First-principles data

| Compound | Symmetry | System | Method | Remark | Result | experimental value |
|---|---|---|---|---|---|---|
| orthorhombic niobium vanadium oxide (NbVO5) | Pnma | - | r2SCAN | - | crystal density 3.22 g/cm3; energy relative to the most stable decomposition products -41 meV per atom; E_coh per atom 6.31 eV/atom | - |
| rhombohedral LaOF | - | - | r2SCAN | - | crystal density 6.04 g/cm3; energy relative to the most stable decomposition products -58 meV per atom; E_coh per atom 6.71 eV/atom | LaOF (phase not stated): density 6.02 g/cm³ |
| tetragonal zinc palladium selenide (ZnPdSe2) | P4_2/mmc | (101) surface plane | r2SCAN | may be polar | specific surface energy 0.57 J m-2 | - |
| rhombohedral cobalt nickel silicide (CoNiSi4) | R-3m | (11-20) surface plane, spin-restricted | r2SCAN | - | work function 5.03 eV | - |
| cubic rubidium bismuth oxide (Rb3BiO3) | P2_13 | (111) surface plane | r2SCAN | may be polar | specific surface energy 0.37 J m-2 | - |
| Pt2Si3 | R-3m | - | r2SCAN | - | magnetization M 0.00 μ_B/atom | - |
| tetragonal magnesium nickel antimonide (MgNi4Sb2) | I4/mcm | - | r2SCAN | - | magnetization M 0.00 μ_B/atom | - |
| hexagonal ruthenium boride (Ru3B2) | P6_3/mmc | (10-11) surface plane | r2SCAN | - | work function 4.97 eV | - |
| hexagonal tungsten osmium nitride (W2OsN) | P-6m2 | species: N2 | r2SCAN | - | decomposition energy per N2 released 2.23 eV per molecule; first-stage gravimetric N2 release capacity 2.4 % | - |
| monoclinic vanadium tungsten molybdenum oxide (V2WMo2O12) | P2_1/c | - | r2SCAN+rVV10 | - | crystal density 4.10 g/cm3; energy relative to the most stable decomposition products 62 meV per atom; E_coh per atom 6.11 eV/atom | - |
| cubic manganese vanadium oxide (MnV2O4) | Fd-3m | - | SCAN, with faces that a learned potential relaxed and DFT didn't | - | E_form of a 5 nm particle from MLFF-relaxed slabs not re-relaxed in DFT -2.357 eV/atom | - |
| trigonal thallium strontium oxide (Tl10Sr12O17) | P-3m1 | - | HSE06 | - | magnetization M 0.00 μ_B/atom | - |
| Nb2O2F3 | C2/c | - | r2SCAN+rVV10 | the magnetic order is undecided | maximum on-site magnetic moment 0.21 μ_B; μ_0M_s 0.00 T; ferromagnetic stabilization energy relative to the lowest competing magnetic order -1 meV per magnetic atom | - |
| LiLu2CuSe4 | Pm | - | HSE06 | - | calculated lowest direct bandgap 2.40 eV; calculated band gap including spin-orbit coupling 2.04 eV | - |
| tetragonal Be10MgC4N2 | P-4m2 | neutral vacant nitrogen site | r2SCAN | - | M_tot(with vacancy) − M_tot(pristine) 1 μ_B | - |
| Ba6Zr4O13 | P4/mmm | - | r2SCAN | - | ΔHf -3.36 eV/atom | - |
| hexagonal potassium lanthanum indium telluride (K2La5In2Te6) | P6_3mc | - | r2SCAN+rVV10 | - | ΔHf -1.56 eV/atom | - |
| cubic Laves phase Al2Ho | - | - | r2SCAN | - | average vacancy-set energy 1.81 eV | - |
| rhombohedral lanthanum nickel bromide (La4Ni15Br) | R-3m | - | r2SCAN | the magnetic order is undecided | maximum on-site magnetic moment 0.48 μ_B; μ_0M_s 0.00 T; abs((N_↑ − N_↓)/(N_↑ + N_↓)) at EF 0.00 %; ferromagnetic stabilization energy relative to the lowest competing magnetic order -2 meV per magnetic atom | - |
| monoclinic Ir2Nd2BaH12Te | C2/m | (110) surface plane | r2SCAN | - | specific surface energy 0.35 J m-2 | - |
| CaBi2S4 | R-3m | - | a fit to the RPA's screening (on r2SCAN's bands) | - | range-separation parameter μ 1.22 Å⁻¹ | - |
| rhombohedral tungsten molybdenum telluride (W3Mo3Te8) | R3 | - | r2SCAN | - | ΔHf -0.19 eV/atom | - |
| rhombohedral Zr5Si2C2N6 | R-3m | - | r2SCAN | - | volume 11.6 A^3/atom | - |
| HfAl4Si2C6 | P-3m1 | - | r2SCAN | - | volume 11.3 A^3/atom | - |